{"compound": "underdense amorphous InGaZnO4 of density 5.24 g/cm³", "system": "O atom (bonded to 1 In, 1 Ga and 2 Zn; 2.83 Å from the defect) at an O vacancy (charge +2; the missing O was bonded to 1 In, 2 Ga and 1 Zn; nearest metals Ga at 1.9 Å, Ga at 2.0 Å, Zn at 2.1 Å, In at 2.5 Å and Zn at 3.7 Å)", "method": "r²SCAN", "remark": "not checked against measurements; a learned potential made the glass; includes a lasting rearrangement of the glass; without the cell's charged background, about 0.2 eV higher per unit of positive charge; with the core hole its sign may differ", "O 1s BE shift (initial state only) vs. mean O BE of the defect-free film [eV]": 0.33, "initial-state O 1s core-level binding energy shift relative to the same atom in the defect-free structure [eV]": 0.02}
{"compound": "Pd5TlSe", "space_group": "P4/mmm", "system": "r2SCAN structure", "method": "PBEsol + Boltzmann transport with a constant mean free path", "remark": "not checked against measurements", "Δρ⊥/ρ0 (orbital, averaged over three axes, Bλ = 100 T·nm) [%]": 1.0, "Δρ⊥/ρ0 (orbital, averaged over three axes, Bλ = 1000 T·nm) [%]": 33, "longitudinal orbital magnetoresistance Δρ/ρ at Bℓ = 100 T nm, averaged over three axes [%]": 0.63, "longitudinal orbital magnetoresistance Δρ/ρ at Bℓ = 1000 T nm, averaged over three axes [%]": 18}
{"compound": "gaseous Ni(allyl)2", "system": "name: bis(allyl)nickel", "method": "B2GP-PLYP-D3(BJ)//ωB97X-D3(BJ)", "remark": "not checked against measurements", "EA_ad [eV]": -0.43, "anion VDE [eV]": 0.95}
{"compound": "gaseous Ru(CO)4(PF3)", "system": "name: tetracarbonyl(trifluorophosphine)ruthenium", "method": "ωB97M-V without VV10//ωB97X-D3(BJ)", "μ_tot [D]": 0.54}